Simulation summary

Task: estimate the MACE-MPA-0 (machine-learned potential) result for Hf1 Mo1 N2 in P-6.
Answer: frequency of the lowest Γ-point optical mode (negative values denote imaginary frequencies) 70.18 cm^-1

Q: What does LDA+U give for Cu2 O1 in Pn-3m (-0.75% uniaxial deformation along [001])?
A: The frequency of the lowest Γ-point optical mode (negative values denote imaginary frequencies) is 68.07 cm^-1.